First-principles data

ordered Mg0.75Zn0.25Se (Pmn21); r²SCAN+rVV10; modulus of rigidity: 19 GPa; Young's modulus of elasticity: 50 GPa
Mo2TeSe3 (P21/m); r²SCAN+rVV10; modulus of rigidity: 32 GPa; Young's modulus of elasticity: 78 GPa
Zr12AgAl3 (P4/mmm); r2SCAN meta-GGA; modulus of rigidity: 49 GPa; Young's modulus of elasticity: 126 GPa
BaMg2Sb2 (P-3m1); r²SCAN+rVV10; modulus of rigidity: 28 GPa; Young's modulus of elasticity: 68 GPa
CoBe (Pm-3m); r2SCAN meta-GGA; modulus of rigidity: 120 GPa; Young's modulus of elasticity: 302 GPa
trigonal HfMo2O8 (P-31c); r²SCAN+rVV10; modulus of rigidity: 19 GPa; Young's modulus of elasticity: 49 GPa
Hg7Cd8IrSe8S8 (P1); r²SCAN+rVV10; modulus of rigidity: 14 GPa; Young's modulus of elasticity: 39 GPa
ErPt5 (P6/mmm); r2SCAN meta-GGA; modulus of rigidity: 81 GPa; Young's modulus of elasticity: 215 GPa
Mg2NiO3 (C2/m); r²SCAN+U+rVV10; modulus of rigidity: 129 GPa; Young's modulus of elasticity: 314 GPa
Hf4SnN3 (P63/mmc); r2SCAN meta-GGA; modulus of rigidity: 111 GPa; Young's modulus of elasticity: 282 GPa
Ca6MoO8 (Fm-3m); r2SCAN meta-GGA; modulus of rigidity: 72 GPa; Young's modulus of elasticity: 178 GPa
Sm3InS6 (Pnnm); r2SCAN meta-GGA; modulus of rigidity: 41 GPa; Young's modulus of elasticity: 105 GPa
Ta3Re (Fm-3m); r2SCAN meta-GGA; modulus of rigidity: 78 GPa; Young's modulus of elasticity: 212 GPa
CsSrH3 (Pm-3m); r²SCAN+rVV10; modulus of rigidity: 16 GPa; Young's modulus of elasticity: 39 GPa
BaPt2SnBi (P21/m); r²SCAN+rVV10; modulus of rigidity: 24 GPa; Young's modulus of elasticity: 67 GPa
BaScO3 (Pm-3m); DFT (PBEsol); modulus of rigidity: 54 GPa; Young's modulus of elasticity: 143 GPa
Sc7Mg5 (Cm); r2SCAN meta-GGA; modulus of rigidity: 26 GPa; Young's modulus of elasticity: 66 GPa
wurtzite CdTe; r²SCAN+rVV10; modulus of rigidity: 13 GPa; Young's modulus of elasticity: 35 GPa [experimental value: CdTe (F-43m): shear modulus = 14.2 GPa; CdTe (zincblende, F-43m): Young's modulus = 37 GPa]
Hf3AlC (Cmcm); r2SCAN meta-GGA; modulus of rigidity: 109 GPa; Young's modulus of elasticity: 264 GPa
AlN (F-43m); r2SCAN meta-GGA; modulus of rigidity: 132 GPa; Young's modulus of elasticity: 328 GPa [experimental value: AlN (P63mc): shear modulus = 131 GPa (ceramic, average over several tests, plate impact tests); AlN (hexagonal, P63mc): Young's modulus = 345 GPa]
SrCu2GeS4 (I-42m); r²SCAN+rVV10; modulus of rigidity: 22 GPa; Young's modulus of elasticity: 59 GPa
V4O5F7 (P1); r²SCAN+rVV10; modulus of rigidity: 52 GPa; Young's modulus of elasticity: 109 GPa
BaNi2In9 (P6/mmm); r²SCAN+rVV10; modulus of rigidity: 17 GPa; Young's modulus of elasticity: 46 GPa
BaPdIn2Si (I4mm); r2SCAN meta-GGA; modulus of rigidity: 31 GPa; Young's modulus of elasticity: 79 GPa
LaCu4Zn2 (I4/mmm); r²SCAN+rVV10; modulus of rigidity: 42 GPa; Young's modulus of elasticity: 112 GPa
K2Zn2O3 (P21/c); r2SCAN meta-GGA; modulus of rigidity: 32 GPa; Young's modulus of elasticity: 84 GPa
Pb2S5 (P1); r²SCAN+rVV10; modulus of rigidity: 16 GPa; Young's modulus of elasticity: 42 GPa
Hf3B3C (Cmcm); r²SCAN+rVV10; modulus of rigidity: 193 GPa; Young's modulus of elasticity: 454 GPa
YZrB4 (Pmmm); r2SCAN meta-GGA; modulus of rigidity: 194 GPa; Young's modulus of elasticity: 440 GPa
Nb5W2 (R-3m); r2SCAN meta-GGA; modulus of rigidity: 45 GPa; Young's modulus of elasticity: 127 GPa
CaSn3 (Pm-3m); r2SCAN meta-GGA; modulus of rigidity: 26 GPa; Young's modulus of elasticity: 67 GPa
Cu10Cd3Zn2Sn5S20 (C2); r2SCAN meta-GGA; modulus of rigidity: 28 GPa; Young's modulus of elasticity: 74 GPa